Calculations on a (11$\bar{2}$0) slab of Co$_{2}$Ni$_{7}$ intermetallic (around 8 Å thick, {211} surface in the parent cubic setting) with HSE (remark: doubtful) yield a work function Φ of 4.15 eV. Calculations on substitutional tantalum on the titanium site (TaTi) (6-fold site) in ε-TiO (on 1 of 18 sublattice sites) with HSE yield a DOS within ~0.4 eV of E$_{F}$ of 0.209 states/eV per atom. Calculations on substitutional bismuth on the cadmium site (BiCd) in wurtzite-stannite Cu$_{2}$CdGeS$_{4}$ (Pmn2$_{1}$) (on 1 of 4 sublattice sites) with r²SCAN yield a substitution energy of 2.33 eV. Calculations on the (110) facet of cubic NbRuNiAl intermetallic (F$\bar{4}$3m) (film thickness 4.3 Å) with HISS yield a DOS within ~0.2 eV of E$_{F}$ of 0.431 states/eV per atom. With HSE, we obtain for tetragonal calcium zirconium platinum germanide (Ca$_{2}$ZrPt$_{3}$Ge$_{4}$) (P$\bar{4}$m2) a single-crystal elastic constant C33 of 166.3 GPa, a single-crystal elastic constant C44 of 40.08 GPa and a polycrystalline Poisson's ratio ν (Hill average) of 0.355. Calculations on trigonal barium gallium antimonide (Ba$_{6}$GaSb$_{2}$) (P31m) with GGA-PBEsol yield a DOS within ~0.4 eV of E$_{F}$ of 0.982 states/eV per atom. With GGA-PBEsol, we obtain for the (100) facet of tetragonal sodium lithium silver iodide (NaLi$_{2}$AgI$_{4}$) (I$\bar{4}$2m) (film thickness 9.9 Å) an electron affinity χ of 3.45 eV. Calculations on rhombohedral Pt$_{2}$Cu$_{3}$Al$_{2}$ intermetallic (R3m) with HSE yield a DOS within ~0.2 eV of E$_{F}$ of 0.310 states/eV per atom.